Computed values

Sn₂GeSiO₈ [Imm2, No. 44] by r²SCAN+D3(BJ) => calculated widest DOS gap near the Fermi level EF 2.639 eV, calculated highest occupied to lowest unoccupied eigenvalue gap 2.639 eV
HfTiO₄ [Cm, No. 8] by DFT-r2SCAN => calculated widest DOS gap near the Fermi level EF 3.443 eV, calculated highest occupied to lowest unoccupied eigenvalue gap 3.443 eV; vs expt.: HfTiO4 (orthorhombic, Pbcn): optical gap 3.42 eV (film, annealed, indirect allowed transition, XPS Hf:Ti 0.38:0.62, optical absorption)
Li2TaNbO6 [R3] by DFT-PBE => calculated widest DOS gap near the Fermi level EF 3.580 eV, calculated highest occupied to lowest unoccupied eigenvalue gap 3.580 eV
CdZnGe₂O₆ [R3, No. 146], neutral zinc vacancy, supercell of 40 atoms by DFT-PBEsol => calculated widest DOS gap near the Fermi level EF 2.113 eV, calculated highest occupied to lowest unoccupied eigenvalue gap 0.000 eV
Sc₄InN₅ [R3̄m, No. 166] by DFT (LDA) => calculated widest DOS gap near the Fermi level EF 0.308 eV, calculated highest occupied to lowest unoccupied eigenvalue gap 0.308 eV
SnSi₄C₅ [I4̄, No. 82] by GFN1-xTB (tight binding) => calculated widest DOS gap near the Fermi level EF 2.040 eV, calculated highest occupied to lowest unoccupied eigenvalue gap 2.040 eV
MoSeTe [Cm, No. 8], neutral tellurium vacancy (site 1 of 4), supercell of 24 atoms by r²SCAN+rVV10 => calculated widest DOS gap near the Fermi level EF 0.339 eV, calculated highest occupied to lowest unoccupied eigenvalue gap 0.339 eV
Sc₃Ga₂AlN₆ [Cm, No. 8] by AM05 => calculated widest DOS gap near the Fermi level EF 2.445 eV, calculated highest occupied to lowest unoccupied eigenvalue gap 2.445 eV